Computed values

With DFT-r2SCAN, we obtain for an ordinary bond between two As atoms in the near-interface region of Al₂O₃ on (001)-oriented, As-terminated In₀.₅Ga₀.₅As (1.2 Å into the In0.5Ga0.5As from interface 1, the upper As-terminated (001) face of In0.5Ga0.5As against Al2O3, total charge 0, reaction: among the atoms of As-As + NH3, a step that breaks As-Al, O-Al and N-H and forms As-H) (remark: one path at one site in one model; the products have a lower arrangement; not checked against measurements) a ΔE_FS vs. neutral site + NH₃(g) of -0.05 eV.